Computed values

rhombohedral Ag3 K1 Rb2 Sb2 [R-3m], Sr at the K position (Sr$_{\mathrm{K}}$), 1 of 4 replaced by HSE06 (remark: doubtful: it includes the strain energy of another functional's geometry) → substitution energy E$_{sub}$ 0.80 eV
AgNb$_6$Pt [Pm$\bar{3}$, #200], Au$_\text{Pt}$, 1 in 4 by BEEF-vdW → substitution energy E$_{sub}$ 1.39 eV
Sb8Se3 [C2/m], Br substituting for Se (3-fold site), 1 in 9 by LDA (remark: doubtful: it includes the strain energy of another functional's geometry) → substitution energy E$_{sub}$ -0.20 eV
Fe5Co3 [R-3m], Al substituting for Fe (next to 5 Co and 3 Fe), 1 in 20 by r2SCAN → substitution energy E$_{sub}$ -0.39 eV
4H-SZn, Br$_\text{S}$ (site 1 of 2), 1 in 16 by PBEsol → substitution energy E$_{sub}$ 2.06 eV
A15 AlV$_3$, In$_\text{Al}$, 1 in 8 by SevenNet-l3i5 (machine-learned potential) → substitution energy E$_{sub}$ 0.84 eV
CaNb$_6$Sn$_6$ [P6/mmm, #191], Ga$_\text{Sn}$ (site 1 of 3), 1 in 12 by r2SCAN → substitution energy E$_{sub}$ 0.38 eV
Ga$_2$P$_4$Sr$_3$ [C2/c, #15], Hg$_\text{Ga}$, 1 in 8 by r2SCAN+SOC (remark: doubtful: it includes the strain energy of another functional's geometry) → substitution energy E$_{sub}$ 1.73 eV